Computed values

Compound, System, Functional, Remark, Zero-point energy correction [eV]
gaseous Ge(NH2)(dmamp)⁻, "doublet, rearranged, anion of: amido(1-dimethylamino-2-methyl-2-propoxo)germanium", ωB97X-D3(BJ), the ion is at best metastable, 6.089
gaseous Co(iPr-amd)2⁺, "triplet, cation of: bis(N,N'-diisopropylacetamidinato)cobalt", ωB97X-D3(BJ), -, 13.465
gaseous Nb(SiMe3)Cl4, name: tetrachloro(trimethylsilyl)niobium, ωB97X-D3(BJ), -, 3.222
gaseous Cu(OH)(iPr-amd)⁺, "triplet, cation of: (N,N'-diisopropylacetamidinato)(hydroxo)copper", ωB97X-D3(BJ), -, 7.023
gaseous MgCl(NiPr2), name: chloro(diisopropylamido)magnesium, ωB97X-D3(BJ), -, 5.334
gaseous YCl3(NMe3)⁺, "doublet, in loosely held pieces, cation of: trichloro(trimethylamine)yttrium", ωB97X-D3(BJ), -, 3.372